amorphous Al₂O₃ with 7.2 OH per 100 Å² of surface, reaction O-H* + AlMe3 → O-AlMe2* + CH4 (AlMe3 = trimethylaluminium) at a full inhibitor layer of aniline (bound by aniline + OH* → C6H6N* + H2O; 4.5 per nm²), cell footprint 1.11 nm², gas pressure set to 10 Pa by transition-state theory on ωB97M-V//r2SCAN+rVV10 (remark: not checked against measurements; one patch of a glass that a learned potential made; the slab has a lower form; with estimated vibrations) → log10 of the net turnover frequency in s⁻¹ at 150 °C, neglecting competing reactions -8.7, log10 of the net turnover frequency in s⁻¹ at 250 °C, neglecting competing reactions -7.7, log10 of the net turnover frequency in s⁻¹ at 350 °C, neglecting competing reactions -7.0
amorphous SiO₂ substrate (OH density 4.1/nm²) after the Ru(tmm)(CO)₃ precursor chemisorbs on O-H* without ligand loss to give O-Ru(CO)₃(tmm·H)*, reaction Ru(CO)3(tmm·H)* + H2 → RuH(CO)3(tmm·H)* + H* (with that H on an atom that held the fragment), cell footprint 1.45 nm², gas pressure set to 10 Pa by transition-state theory on r2SCAN+rVV10 (remark: not checked against measurements; a by-product's leaving isn't counted; a product has no bond to the surface, and might desorb; one patch of a glass that a learned potential made; other bonds change too; the product can fall back, so it assumes a further step that takes 1 s; the slab has a lower form; with estimated vibrations) → log10 of the net turnover frequency in s⁻¹ at 150 °C, neglecting competing reactions -12.5, log10 of the net turnover frequency in s⁻¹ at 250 °C, neglecting competing reactions -9.6, log10 of the net turnover frequency in s⁻¹ at 350 °C, neglecting competing reactions -8.2, log10 of the net turnover frequency in s⁻¹ at 450 °C, neglecting competing reactions -8.5
Ru (0001), bare, reaction [C6H15O3Si]* + Ru(EtCp)2 → EtCp* + [C6H15O3Si]Ru(EtCp)* (Ru(EtCp)2 = bis(ethylcyclopentadienyl)ruthenium) at a full inhibitor layer of trimethoxy(propyl)silane (bound by Si(nPr)(OMe)3 → SiC6H15O3* + ½ H2; 1.9 per nm²), cell footprint 1.57 nm², gas pressure set to 10 Pa by transition-state theory on rev-vdW-DF2//r2SCAN+rVV10 (remark: not checked against measurements; a higher saddle may lie on the way; the product can fall back, so it assumes a further step that takes 1 s; with estimated vibrations) → log10 of the net turnover frequency in s⁻¹ at 150 °C, neglecting competing reactions -38.7, log10 of the net turnover frequency in s⁻¹ at 250 °C, neglecting competing reactions -34.1, log10 of the net turnover frequency in s⁻¹ at 350 °C, neglecting competing reactions -31.0
TiN (100), bare, reaction [C4H9O3P]H* + MoCl5 → [C4H9O3P]MoCl4* + HCl at a full inhibitor layer of butylphosphonic acid (bound by BuPO3H2 → PC4H10O3* + ½ H2; 5.6 per nm²), cell footprint 1.78 nm², gas pressure set to 10 Pa by transition-state theory on rev-vdW-DF2//r2SCAN+rVV10 (remark: not checked against measurements; from a constrained structure, not a true saddle; the adsorbed precursor is ionized, so this holds only at about one per cell; the final products' energy is unknown; with estimated vibrations) → log10 of the net turnover frequency in s⁻¹ at 250 °C, neglecting competing reactions -54.9, log10 of the net turnover frequency in s⁻¹ at 400 °C, neglecting competing reactions -43.2, log10 of the net turnover frequency in s⁻¹ at 550 °C, neglecting competing reactions -35.7
amorphous HfO₂ with 6.7 OH per 100 Å² of surface, reaction O-[C4H12NSi]* + Hf(OtBu)4 → O-Hf(OtBu)3* + [C4H12NSi]OtBu (Hf(OtBu)4 = tetrakis(tert-butoxo)hafnium) at a full inhibitor layer of bis(dimethylamino)dimethylsilane (bound by SiMe2(NMe2)2 + H* → SiC4H12N* + C2H7N; 1.7 per nm²), less one molecule per cell,, cell footprint 1.19 nm², gas pressure set to 10 Pa by transition-state theory on r2SCAN+rVV10 (remark: not checked against measurements; crowded by its periodic images; from a constrained structure, not a true saddle; one patch of a glass that a learned potential made; with estimated vibrations) → log10 of the net turnover frequency in s⁻¹ at 150 °C, neglecting competing reactions -6.1, log10 of the net turnover frequency in s⁻¹ at 250 °C, neglecting competing reactions -6.4, log10 of the net turnover frequency in s⁻¹ at 350 °C, neglecting competing reactions -6.5
Cu (111), bare, reaction [C6H6N]* + Hf(OiPr)4 → OiPr* + [C6H6N]Hf(OiPr)3 (Hf(OiPr)4 = tetraisopropoxohafnium) at a full inhibitor layer of aniline (bound by aniline → C6H6N* + ½ H2; 5.4 per nm²), less one molecule per cell,, cell footprint 1.48 nm², gas pressure set to 10 Pa by transition-state theory on r2SCAN+rVV10 (remark: not checked against measurements; a surface atom is drawn up, over an unknown barrier; an inhibitor lifts off the surface, over an unknown barrier; from a constrained structure, not a true saddle; the final products' energy is unknown; with estimated vibrations) → log10 of the net turnover frequency in s⁻¹ at 150 °C, neglecting competing reactions -30.3, log10 of the net turnover frequency in s⁻¹ at 250 °C, neglecting competing reactions -25.3, log10 of the net turnover frequency in s⁻¹ at 350 °C, neglecting competing reactions -21.9
bare Mo(110), reaction Ru(tmm)(CO)3 → C7H5O3Ru* + H* (by C-H scission; Ru(tmm)(CO)3 = tricarbonyl(trimethylenemethane)ruthenium) at a full inhibitor layer of butylphosphonic acid (bound by BuPO3H2 → PC4H10O3* + ½ H2; 5.9 per nm²), less one molecule per cell,, 1.54 nm² cell, gas at 10 Pa by transition-state theory on optB88-vdW//r2SCAN+rVV10 (remark: not checked against measurements; from a constrained structure, not a true saddle; the final products' energy is unknown; the inhibitors move aside, over an unknown barrier; the reference layer relaxed to a lower form; with estimated vibrations) → log10 of the net turnover frequency in s⁻¹ at 150 °C, neglecting competing reactions -63.4, log10 of the net turnover frequency in s⁻¹ at 250 °C, neglecting competing reactions -51.8, log10 of the net turnover frequency in s⁻¹ at 350 °C, neglecting competing reactions -44.0
W (110), bare, reaction Ta(NtBu)(NMe2)3 → Ta(NtBu)(NMe2)2* + NMe2* (Ta(NtBu)(NMe2)3 = (tert-butylimido)tris(dimethylamido)tantalum) at a full inhibitor layer of (dimethylamino)trimethylsilane (bound by SiMe3(NMe2) → SiC5H14N* + ½ H2; 2.0 per nm²), cell footprint 1.48 nm², gas pressure set to 10 Pa by transition-state theory on rev-vdW-DF2//r2SCAN+rVV10 (remark: not checked against measurements; the inhibitors move aside, over an unknown barrier; the product can fall back, so it assumes a further step that takes 1 s; with estimated vibrations) → log10 of the net turnover frequency in s⁻¹ at 150 °C, neglecting competing reactions -38.7, log10 of the net turnover frequency in s⁻¹ at 250 °C, neglecting competing reactions -34.9, log10 of the net turnover frequency in s⁻¹ at 350 °C, neglecting competing reactions -32.4
amorphous TiO₂ with 4.1 OH per 100 Å² of surface, reaction O-H* + MoCl5 → O-MoCl4* + HCl at a full inhibitor layer of trimethoxy(propyl)silane (bound by Si(nPr)(OMe)3 + H* → SiC5H13O2* + CH4O; 2.0 per nm²), cell footprint 1.46 nm², gas pressure set to 10 Pa by transition-state theory on r2SCAN+rVV10 (remark: not checked against measurements; from a constrained structure, not a true saddle; one patch of a glass that a learned potential made; the separated products may be too high; with estimated vibrations) → log10 of the net turnover frequency in s⁻¹ at 250 °C, neglecting competing reactions -3.3, log10 of the net turnover frequency in s⁻¹ at 400 °C, neglecting competing reactions -2.9, log10 of the net turnover frequency in s⁻¹ at 550 °C, neglecting competing reactions -2.6
bare Ge(100), with buckled dimers (p(2×2)), reaction SiHCl3 → SiHCl2* + Cl*, 1.28 nm² cell, gas at 10 Pa by transition-state theory on rev-vdW-DF2//r2SCAN+rVV10 (remark: this method missed its lab check on sticking probabilities; a lower path may exist; the product can fall back, so it assumes a further step that takes 1 s) → log10 of the net turnover frequency in s⁻¹ at 150 °C, neglecting competing reactions -1.0, log10 of the net turnover frequency in s⁻¹ at 250 °C, neglecting competing reactions -0.8, log10 of the net turnover frequency in s⁻¹ at 350 °C, neglecting competing reactions -1.6, log10 of the net turnover frequency in s⁻¹ at 450 °C, neglecting competing reactions -3.0
bare Co(0001), reaction HfCp(OMe)3 → Hf(OMe)3* + C5H5* (HfCp(OMe)3 = (cyclopentadienyl)trimethoxohafnium), 0.84 nm² cell, gas at 10 Pa by transition-state theory on optB88-vdW//r2SCAN+rVV10 (remark: r2SCAN+rVV10 missed its lab check on sticking probabilities; crowded by its periodic images; the product can fall back, so it assumes a further step that takes 1 s; the saddle covers only part of the step; the saddle may be that of another motion; with estimated vibrations) → log10 of the net turnover frequency in s⁻¹ at 150 °C, neglecting competing reactions 4.1, log10 of the net turnover frequency in s⁻¹ at 250 °C, neglecting competing reactions 4.1, log10 of the net turnover frequency in s⁻¹ at 350 °C, neglecting competing reactions 2.2, log10 of the net turnover frequency in s⁻¹ at 450 °C, neglecting competing reactions -0.5
Pt (111), bare, reaction HfCl4 → HfCl3* + Cl* at a full inhibitor layer of acetic acid (bound by AcOH → C2H3O2* + ½ H2; 7.2 per nm²), less one molecule per cell,, cell footprint 1.67 nm², gas pressure set to 10 Pa by transition-state theory on r2SCAN+rVV10 (remark: not checked against measurements; an inhibitor lifts off the surface, over an unknown barrier; includes a rearrangement of the surface; the inhibitors move aside, over an unknown barrier; the product can fall back, so it assumes a further step that takes 1 s; with estimated vibrations) → log10 of the net turnover frequency in s⁻¹ at 150 °C, neglecting competing reactions 4.0, log10 of the net turnover frequency in s⁻¹ at 250 °C, neglecting competing reactions 1.8, log10 of the net turnover frequency in s⁻¹ at 350 °C, neglecting competing reactions -0.4
amorphous Si₃N₄, surface groups: 4.3 NH₂/nm² + 4.3 NH/nm², reaction [C2H3O2]* + HfI4 → I* + [C2H3O2]HfI3 at a full inhibitor layer of acetic acid (bound by AcOH + NH2* → C2H3O2* + NH3; 4.3 per nm²), less one molecule per cell,, cell footprint 1.16 nm², gas pressure set to 10 Pa by transition-state theory on rev-vdW-DF2//r2SCAN+rVV10 (remark: not checked against measurements; its edge-sharing tetrahedra may be unusually reactive; one patch of a glass that a learned potential made; the slab has a lower form; with estimated vibrations) → log10 of the net turnover frequency in s⁻¹ at 150 °C, neglecting competing reactions -14.8, log10 of the net turnover frequency in s⁻¹ at 250 °C, neglecting competing reactions -10.1, log10 of the net turnover frequency in s⁻¹ at 350 °C, neglecting competing reactions -8.7
hydrogen-terminated silicon (110) surface with one H atom on each topmost Si, reaction Si-H* + SiMe3(NMe2) → Si-SiMe3* + HNMe2 (SiMe3(NMe2) = (dimethylamino)trimethylsilane), cell footprint 1.25 nm², gas pressure set to 10 Pa by transition-state theory on HSE06-D3(BJ)//r2SCAN+rVV10 (remark: r2SCAN+rVV10 missed its lab check on sticking probabilities; a higher saddle may lie on the way; the saddle covers only part of the step) → log10 of the net turnover frequency in s⁻¹ at 150 °C, neglecting competing reactions -17.8, log10 of the net turnover frequency in s⁻¹ at 250 °C, neglecting competing reactions -14.9, log10 of the net turnover frequency in s⁻¹ at 350 °C, neglecting competing reactions -12.9, log10 of the net turnover frequency in s⁻¹ at 450 °C, neglecting competing reactions -11.4
amorphous WO₃ with 4.1 × 10¹⁴ OH/cm² (model of W native oxide), reaction aniline → NHPh* + H* (by N-H scission), cell footprint 1.46 nm², gas pressure set to 10 Pa by transition-state theory on r2SCAN+rVV10 (remark: this method missed its lab check on sticking probabilities; one patch of a glass that a learned potential made; the product can fall back, so it assumes a further step that takes 1 s; with estimated vibrations) → log10 of the net turnover frequency in s⁻¹ at 150 °C, neglecting competing reactions -9.8, log10 of the net turnover frequency in s⁻¹ at 250 °C, neglecting competing reactions -10.5, log10 of the net turnover frequency in s⁻¹ at 350 °C, neglecting competing reactions -11.0, log10 of the net turnover frequency in s⁻¹ at 450 °C, neglecting competing reactions -11.4
Cu₂O(100) surface bearing 5.6 bridging OH groups per nm², representing the native oxide of copper, reaction O-H* + MoCl5 → O-MoCl4* + HCl at a full inhibitor layer of acetic acid (bound by AcOH + OH* → C2H3O2* + H2O; 5.6 per nm²), less one molecule per cell,, cell footprint 1.43 nm², gas pressure set to 10 Pa by transition-state theory on optB88-vdW//r2SCAN+rVV10 (remark: not checked against measurements; an unconfirmed saddle; the separated products may be too high; with estimated vibrations) → log10 of the net turnover frequency in s⁻¹ at 250 °C, neglecting competing reactions -0.5, log10 of the net turnover frequency in s⁻¹ at 400 °C, neglecting competing reactions -0.5, log10 of the net turnover frequency in s⁻¹ at 550 °C, neglecting competing reactions -0.5